First-principles data

crystal	space group	functional	result
monoclinic Ba₂O₈Si₃	P2₁, #4	r2SCAN	hole effective mass along b 21 m_0; effective mass of holes at 21° to the bc-plane normal 40 m_0
orthorhombic AgCo₂F₈Zn	Cmmm, #65	r²SCAN+U	c-axis hole effective mass 4.4 m_0; hole effective mass along [100] 45 m_0
zircon-type LaO₄P	-	r2SCAN	valence-band hole effective mass within the ab plane 2.9 m_0; c-axis hole effective mass 7.6 m_0
triclinic C₁₄H₂₂N₂NiO₄S₄	P1̄, #2	r²SCAN+rVV10	effective hole mass 26° away from the [101] direction 11 m_0; effective hole mass 19° away from the [101̄] direction 26 m_0; hole effective mass at 12° from the normal to the ac plane 37 m_0
triclinic Cl₈Ge₂KV	P1̄, #2	r²SCAN+U+rVV10	effective mass of holes at 2° to the bc-plane normal 1.6 m_0; hole effective mass along b 2.0 m_0
monoclinic Pb₂Rb₂S₄Sr	C2/m, #12	r²SCAN+rVV10	hole effective mass at 27° from the c* axis 0.82 m_0; hole effective mass along b 0.92 m_0; effective hole mass 8° away from the [101̄] direction 6.7 m_0
tetragonal Cl₅Cs₂NbO	I4mm, #107	r²SCAN+rVV10	valence-band hole effective mass within the ab plane 3.9 m_0; c-axis hole effective mass 2.2 m_0
orthorhombic BrI₂Rb₃	Immm, #71	r²SCAN+rVV10	hole effective mass along [100] 1.5 m_0; hole effective mass along b 3.0 m_0; c-axis hole effective mass 4.5 m_0
monoclinic AsCuP	P2₁/c, #14	r2SCAN	hole effective mass along b 0.35 m_0; hole effective mass at 8° from the c* axis 0.60 m_0; m* of holes at 8° from the a-axis 0.92 m_0
monoclinic CsO₃RbSi	C2/m, #12	r2SCAN	effective hole mass 9° away from the [101̄] direction 6.7 m_0; effective hole mass 14° away from the [101] direction 21 m_0; hole effective mass along b 34 m_0
rhombohedral Ca₃CdCl₈	R3̄m, #166	r²SCAN+rVV10	valence-band hole effective mass within the ab plane 4.9 m_0; c-axis hole effective mass 1.4 m_0
orthorhombic CdFr₂S₂	Ibam, #72	r²SCAN+rVV10	c-axis hole effective mass 2.7 m_0; hole effective mass along [100] 2.9 m_0; hole effective mass along b 8.1 m_0